DFT results

We ran optB88-vdW//rev-vdW-DF2 on the dissociation step OH(a) → H(a) + O(a) on TiAl(110) (γ phase, Al termination) (remark: the same calculation in rev-vdW-DF2 missed its lab check) and found that its energy barrier for the surface reaction from the adsorbed initial state is 0.53 eV. We ran DFT (r2SCAN) on an In atom (bonded to 4 O; to 5 O without the defect; 2.25 Å from the defect) at an O vacancy holding two H (charge +2; as one H on metal and a hydroxyl; the missing O was bonded to 2 In and 1 Ga; nearest metals Ga at 1.9 Å, In at 2.3 Å, In at 2.3 Å, Ga at 3.6 Å and In at 3.7 Å) in amorphous oxide of In and Ga in the atomic ratio 1:1 (remark: not checked against measurements; a learned potential made the glass; without the cell's charged background, about 0.2 eV higher per unit of positive charge; with the core hole its sign may differ) and found that its initial-state In 1s binding energy relative to the average for indium in the defect-free film is 0.81 eV and its initial-state In 1s core-level binding energy shift relative to the same atom in the defect-free structure is 0.81 eV. When the hydrogen–zirconium neutral-atom pair in isolation (spin-polarized (unrestricted), lowest state found) is calculated with scalar-relativistic r2SCAN, the twice the total spin projection (2S_z) at 0.6 Å is 3, the twice the total spin projection (2S_z) at 0.7 Å is 3, the twice the total spin projection (2S_z) at 1.2 Å is 3, the twice the total spin projection (2S_z) at 1.3 Å is 3, the twice the total spin projection (2S_z) at 1.4 Å is 3 and the twice the total spin projection (2S_z) at 1.5 Å is 3. We ran RPBE//rev-vdW-DF2 on the reaction Co(Me-amd)* → Co(CH3NC(CH3)NCH2)* + H* on Co/Si-terminated CoSi2(110) (Me-amd: N,N'-dimethylacetamidinate) and found that its energy barrier for the surface reaction from the adsorbed initial state is 0.88 eV. We ran ωB97M-V//r2SCAN+rVV10 on the reaction O-H* + HfCp(NMe2)3 → O-Hf(NMe2)3* + CpH (HfCp(NMe2)3 = (cyclopentadienyl)tris(dimethylamido)hafnium) on hydroxylated m-ZrO2(-111) with 4.5 bridging OH/nm² (in-plane cell area 1.33 nm²) (remark: r2SCAN+rVV10 missed its lab check on barriers; other bonds change too) and found that its TS energy relative to separated reactants is -0.85 eV. We ran hybrid DFT (HSE06) on interstitial Ta in beta-Si3N4 [P63/m] (charge -2, spin 1/2, about C1 symmetry, nucleus: Ta with 5 N at 2.39 to 2.69 Å and 3 Si at 2.46 to 2.70 Å, part of the defect and with the most spin) (remark: transition-metal guests' couplings missed their lab check; a lower, rearranged state exists; much of the isotropic part may be the PAW potential's error; the PAW potential made test molecules' isotropic parts too large; the orbital term is left out, and may be large; the isotropic part lacks core polarization; in a test radical the isotropic part was over 25% off the all-electron value) and found that its smallest-magnitude principal value of the ¹⁸¹Ta hyperfine coupling tensor is 694 MHz, its A(¹⁸¹Ta) principal component (intermediate in magnitude) is 734 MHz and its largest-magnitude principal value of A(¹⁸¹Ta) is 741 MHz. When the complexation equilibrium [Co(HO2)(H2O)5]²⁺ + HO2⁻ ⇌ [Co(H2O2)(O2)(H2O)4]⁺ + H2O in water (ligand, in any protonation state: peroxide) is calculated with PBE0-D3(BJ)/SMD//B3LYP-D4 with no outer waters (remark: the same calculation in ωB97M-V/SMD missed its lab check; the method's mean absolute error on like measurements is 8.8 log units; a ligand is largely a radical, so the oxidation state is only formal), the log10 K_assoc at T = 25 °C is 20.5. We ran r2SCAN on PBEsol geometries on Ge solute substituting for Ir at the edge dislocation with Burgers vector 1/2⟨110⟩ in iridium [Fm-3m] (1/2⟨110⟩(111) slip system, dislocation line along ⟨112⟩, one defect every 9.4 Å along the dislocation) (remark: this method missed its lab check in other metals) and found that its segregation energy to the dislocation, sign chosen so that positive means attraction is 1.02 eV. We ran r2SCAN ΔSCF on the nearest metal to an H on metal at an O vacancy holding one H (charge -1; with two electrons trapped on metals) in amorphous In-Ga-Zn oxide (In:Ga:Zn = 2:1:1) (remark: not checked against measurements; a learned potential made the glass; most sites may ionize in a larger cell; some sites aren't minima in HSE06; some sites include a lasting rearrangement of the glass; most sites are probably less stable than at charge +1) and found that its 1σ width of the Ga 2p core-level shift (CLS) distribution for the 6 sites where that species is Ga is 0.33 eV. We ran transition-state theory on optB88-vdW//r2SCAN+rVV10 on the reaction [C2H3O2]* + MoF6 → F* + [C2H3O2]MoF5 at a full inhibitor layer of acetic acid (bound by AcOH + OH* → C2H3O2* + H2O; 3.4 per nm²), less one molecule per cell, on amorphous SiO2 surface bearing 4.1 OH groups per nm² (supercell area 1.45 nm², p_gas = 10 Pa) (remark: not checked against measurements; from a constrained structure, not a true saddle; one patch of a glass that a learned potential made; the slab has a lower form; with estimated vibrations) and found that its base-10 logarithm of the per-site net rate in s⁻¹ at 250 °C, assuming no competing reactions is -5.0, its base-10 logarithm of the per-site net rate in s⁻¹ at 400 °C, assuming no competing reactions is -3.9 and its base-10 logarithm of the per-site net rate in s⁻¹ at 550 °C, assuming no competing reactions is -3.1. When the reaction HfI4 → HfI3* + I* at a full inhibitor layer of acetylacetone (enol) (bound by Hacac → C5H7O2* + ½ H2; 2.7 per nm²) on bare W(110) (1.48 nm² cell, gas at 10 Pa) is calculated with transition-state theory on r2SCAN+rVV10 (remark: not checked against measurements; from a constrained structure, not a true saddle; with estimated vibrations), the log10 A (s⁻¹), reaction from the adsorbed state, 250 °C is 12.1 and the common logarithm of the forward reaction rate coefficient (per second, from the adsorbed state) at 250 °C is -2.5. When a free-standing (100) nanofilm (thickness 0.75 nm) of ruthenium aluminide [Pm-3m] (5 atomic layers, Al-terminated on both sides, ordered O adlayer of 5.6 atoms/nm² on the top surface, T = 300 K, transport along [011]) is calculated with DFT (r2SCAN) (remark: not checked against measurements), the ballistic electrical conductance per unit transverse length is 5.36 G₀/nm, the ballistic electrical conductance divided by cross-section area is 0.557 ×10¹⁵ S/m², the ballistic conductance per unit area relative to bulk is 0.409, the (σ/τ)/(σ/τ)_bulk at equal constant τ is 0.345 and the ballistic conductance normalised by that of the bare film for the same transport direction is 1.17. When Mo(NH)Cl2* + H* → Mo(NH)Cl* + HCl* on the Mo/N-terminated β-Mo2N(001) surface is calculated with r2SCAN+rVV10//rev-vdW-DF2 (remark: this method puts whole depositions too far uphill), the reaction energy with each species adsorbed separately is 1.76 eV. When a Zn atom (bonded to 4 O; 2.51 Å from the defect) at interstitial H (charge -1; as a hydroxyl; nearest metals Zn at 2.5 Å, Zn at 2.6 Å, In at 2.7 Å, In at 2.9 Å and Zn at 2.9 Å) in amorphous phase of In-Ga-Zn-O with 2:1:3 cation stoichiometry is calculated with DFT (r2SCAN) (remark: not checked against measurements; a learned potential made the glass; it may ionize in a larger cell; metals trap two of the electrons, and in HSE06 such forms are almost never as stable as charge +1; without the cell's charged background, about 0.2 eV higher per unit of positive charge; with the core hole its sign may differ), the initial-state Zn 1s binding energy relative to the average for zinc in the defect-free film is 0.42 eV and the initial-state Zn 1s core-level binding energy shift relative to the same atom in the defect-free structure is 0.12 eV. We ran CCSD(T)//PBE0-D3(BJ) on the gas-phase reaction BMe2(tBu) → BHMe2 + Me2C=CH2 (remark: not checked against measurements) and found that its reaction enthalpy at 298 K is 108.6 kJ/mol. We ran scalar-relativistic Hartree-Fock on the silver–barium neutral-atom pair in isolation (spin-polarized (unrestricted), lowest state found) (remark: unlike r2SCAN's) and found that its twice the total spin projection (2S_z) at 0.6 Å is 5, its twice the total spin projection (2S_z) at 0.7 Å is 5, its twice the total spin projection (2S_z) at 1.3 Å is 3, its twice the total spin projection (2S_z) at 1.4 Å is 3, its twice the total spin projection (2S_z) at 1.5 Å is 3 and its twice the total spin projection (2S_z) at 1.6 Å is 3.